Simulation summary

| Crystal | Symmetry | System | Theory | Result |
|---|---|---|---|---|
| hexagonal Ta5NbN6 | No. 174 | neutral V(Ta) (site 2 of 4), 36-atom supercell | GGA-PBE | density of states within about 0.4 eV of the Fermi level 0.197 states/eV per atom |
| monoclinic CaH4CdO4 | No. 10 | two-dimensional crystal, 3-layer | HSE06@PBE | calculated smallest direct gap 4.413 eV |
| monoclinic Sn7S2Se5 | No. 12 | (110)-oriented surface, slab thickness = 8.1 Å | HSE06@PBE | ionization energy 5.04 eV |
| tetragonal Ta2Mo2CN | No. 119 | (100)-oriented surface, slab thickness = 8.7 Å | SevenNet-l3i5 (machine-learned potential) | surface energy 1.97 J/m2 |